Computed values

With r2SCAN, we obtain for a Zn atom (bonded to 4 O; 2.47 Å from the defect) at an O vacancy holding two H (charge +2; as one H on metal and a hydroxyl; the missing O was bonded to 1 In, 1 Ga and 2 Zn; nearest metals Ga at 1.8 Å, Zn at 2.1 Å, In at 2.3 Å, Zn at 2.5 Å and Zn at 3.3 Å) in a-InGaZnO<sub>4</sub> model prepared by cooling at 270 K/ps (remark: such values missed their lab check; a learned potential made the glass) a quadrupole coupling C_Q of ⁶⁷Zn of -19.5 MHz and a field-gradient asymmetry η of 0.45.